Co₂AgCu in P-6m2 / PBEsol / bare in-plane plasma frequency ω_p,ab: 6.676 eV / c-axis Drude plasma frequency: 5.612 eV / direction-averaged resistivity scaling figure of merit (ρ_0λ): 7.118 10⁻¹⁶ Ω m² / ρ_0λ within the basal plane: 5.954 10⁻¹⁶ Ω m² / ρλ along the c-axis: 11.69 10⁻¹⁶ Ω m² / polycrystalline Poisson's ratio ν (Hill average): 0.331
CoAgAl₂ in P4/mmm / PBEsol / bare in-plane plasma frequency ω_p,ab: 5.719 eV / c-axis Drude plasma frequency: 6.198 eV / direction-averaged resistivity scaling figure of merit (ρ_0λ): 12.02 10⁻¹⁶ Ω m² / ρ_0λ within the basal plane: 12.30 10⁻¹⁶ Ω m² / ρλ along the c-axis: 11.51 10⁻¹⁶ Ω m² / polycrystalline Poisson's ratio ν (Hill average): 0.304